DFT results

amorphous SiO$_2$ after drying, with 1.4 free OH/nm² and exposed, strained Si centers, surface Si atom (bonded to 3 O, and to 2 O of the adsorbate; 1.4 Å below the adsorbate-free surface's top heavy atom) beside reacted acetylacetone (enol) (split into C5H7O2 (on Si) and H (on O)), coverage 0.69 per nm²
functional: r²SCAN on r²SCAN+rVV10 geometries
remark: one small patch, and a learned potential made the glass; the surface is metastable, as it has a lower form; other products may be lower
ground-state QTAIM charge of Si: 3.24 e
Q$_{Bader}$ of Si (final state, incl. core-hole charge): 3.41 e

β-Si3N4(0001) with 6.0 NH2 and 6.0 NH per nm², surface Si atom (bonded to 3 N, and to Si of the adsorbate; 1.4 Å below the adsorbate-free surface's top heavy atom) beside reacted SiCl2 (turned into Cl2H2NSi (with NH2 from the slab, on Si)), coverage 0.67 per nm²
functional: r²SCAN on r²SCAN+rVV10 geometries
remark: other products may be lower
ground-state QTAIM charge of Si: 2.73 e
Q$_{Bader}$ of Si (final state, incl. core-hole charge): 1.98 e

adsorbate-free (111) surface of CoSi$_2$ with Si/Co/Si as its top three atomic layers, surface Si atom (bonded to 3 Co and Si, and to N of the adsorbate; 0.1 Å above the adsorbate-free surface's top heavy atom) beside intact adsorbed N2O, coverage 0.91 per nm²
functional: r²SCAN on r²SCAN+rVV10 geometries
remark: at best metastable, as a reacted form is lower
ground-state QTAIM charge of Si: 1.06 e
Q$_{Bader}$ of Si (final state, incl. core-hole charge): 0.29 e

4H-SiC, Si-vacancy pair (Si$_{C}$–V$_{C}$), 4H polytype, charge 0, on the C site with 4 Si at 1.89 Å and the C site with 4 Si at 1.88 to 1.90 Å
functional: DFT (r2SCAN)
remark: leaves out electrons in basins with no nucleus
partial charge q from Bader analysis of one Si atom 1.4 Å away from the defect center, the lower in signed value of 2 types there: 1.28 e
q$_{Bader}$(Si) for one atom 1.4 Å from the defect center (higher of 2 distinct values at this distance): 1.53 e
average Bader charge of 2 Si atoms 2.3 Å from the defect center: 1.99 e
average Bader charge of 2 Si atoms 2.7 Å from the defect center: 2.47 e
average Bader charge of 4 C atoms 2.8 Å from the defect center: -2.74 e
Bader charge of one Si atom 3.1 Å from the defect center: 2.06 e

(2×1)-reconstructed Si(100) surface with each dimer atom capped by one Cl, surface Si atom (bonded to Cl and Si, and to 2 O of the adsorbate; 1.3 Å below the adsorbate-free surface's top heavy atom; one of 2 alike) beside reacted RuO4 (split into Ru (on Si) and 4 × O (on Si)), coverage 0.85 per nm²
functional: r²SCAN on r²SCAN+rVV10 geometries
remark: other products may be lower
ground-state QTAIM charge of Si: 2.10 e
Q$_{Bader}$ of Si (final state, incl. core-hole charge): 1.83 e

clean C54 TiSi$_2$(001) surface, surface Si atom (bonded to 2 Si and 4 Ti, and to Si of the adsorbate; 0.1 Å above the adsorbate-free surface's top heavy atom) beside reacted SiHCl3 (split into Cl2HSi (on Si and Ti) and Cl (on Ti)), coverage 0.64 per nm²
functional: r²SCAN on r²SCAN+rVV10 geometries
remark: the thin slab distorts; the surface is metastable, as it has a lower form; other products may be lower
ground-state QTAIM charge of Si: -0.16 e
Q$_{Bader}$ of Si (final state, incl. core-hole charge): -1.05 e

Ta (No. 229), Si interstitial migration
functional: DFT (r2SCAN)
net atomic charge of Si from Bader analysis, lowest-energy state: -1.25 e
Si magnetic moment in the lowest-energy configuration: 0.0 μ_B
relaxation volume in the lowest-energy state: 21.5 Å³
closest Si-Ta contact in the lowest-energy structure: 2.31 angstrom

InGaZnO$_4$ (No. 10), N-Si pair (N$_{O}$–Si$_{Ga}$), Ga and Zn ordered in rows, charge +2, on the O site with 2 Ga at 1.90 Å and 2 Zn at 1.99 to 2.34 Å, atom: Si with 4 O at 1.64 to 1.82 Å and 1 N at 1.74 Å, part of the defect
functional: DFT (r2SCAN)
Si Bader charge q (ground state): 3.20 e

amorphous Al2O3 with 7.2 OH per nm², Si atom (in a molecule with no bond to the surface; bonded to 3 C and Cl) of intact adsorbed SiMe3Cl, coverage 0.90 per nm²
functional: r²SCAN on r²SCAN+rVV10 geometries
remark: one small patch, and a learned potential made the glass; the surface is metastable, as it has a lower form; at best metastable, as a reacted form is lower
ground-state QTAIM charge of Si: 2.80 e
Q$_{Bader}$ of Si (final state, incl. core-hole charge): 1.85 e
ΔN$_{Bader}$ of the adsorbate (core-hole state minus ground state, overestimates charge transfer): 0.07

Ru(0001) slab with an ordered (2×2) overlayer of O adatoms in threefold hcp positions (¼ monolayer), Si atom (bonded to N and 3 C) of intact adsorbed SiMe3(NMe2), coverage 0.99 per nm²
functional: r²SCAN on r²SCAN+rVV10 geometries
remark: the hole is probably overscreened in this small cell
Q$_{Bader}$ of Si (final state, incl. core-hole charge): 2.08 e
ΔN$_{Bader}$ of the adsorbate (core-hole state minus ground state, overestimates charge transfer): 0.37

Si2N2O (Cmc21), C on N's site next to a vacancy of O, charge -1, atom: Si with 1 C at 1.76 Å and 2 N at 1.77 to 1.79 Å, 1.4 Å from the defect
functional: DFT (r2SCAN)
Si Bader charge q (ground state): 2.38 e
Si Bader charge variation ΔQ with respect to the perfect lattice: -0.75 e

monoclinic HfO2 (P21/c), F on O's site next to Si on Hf's site, charge -1, on the O site with 4 Hf at 2.14 to 2.25 Å, atom: Si with 3 O at 1.75 to 1.81 Å, part of the defect
functional: DFT (r2SCAN)
Si Bader charge q (ground state): 1.83 e

bare TiN(100), Si atom (bonded to H and 3 N, and to N of the surface) of intact adsorbed SiH(NMe2)3, coverage 0.86 per nm²
functional: r²SCAN on r²SCAN+rVV10 geometries
remark: the hole is probably overscreened in this small cell
Q$_{Bader}$ of Si (final state, incl. core-hole charge): 2.50 e
ΔN$_{Bader}$ of the adsorbate (core-hole state minus ground state, overestimates charge transfer): 0.77

pristine (010) facet of Pnma NiSi (smallest lattice constant b), surface Si atom (bonded to 4 Ni and Si, and to Si of the adsorbate; 0.1 Å above the adsorbate-free surface's top heavy atom; one of 2 alike) beside reacted SiH3 (split into SiH2 (on Ni and Si) and H (on Si)), coverage 0.89 per nm²
functional: r²SCAN on r²SCAN+rVV10 geometries
remark: the thin slab distorts; the surface is metastable, as it has a lower form; other products may be lower
ground-state QTAIM charge of Si: 0.32 e
Q$_{Bader}$ of Si (final state, incl. core-hole charge): -0.71 e
spread of initial-state Si 2p3/2 binding-energy shifts over like sites (maximum minus minimum): 0.14 eV

bare (10$\bar{1}$0) face of GaN, Si atom (in ClH2Si; bonded to 2 H and Cl, and to N of the surface) of reacted SiH2Cl2 (split into ClH2Si (on Ga and N) and Cl (on Ga)), coverage 1.01 per nm²
functional: r²SCAN on r²SCAN+rVV10 geometries
remark: other products may be lower
ground-state QTAIM charge of Si: 2.74 e
Q$_{Bader}$ of Si (final state, incl. core-hole charge): 2.04 e
ΔN$_{Bader}$ of the adsorbate (core-hole state minus ground state, overestimates charge transfer): 0.45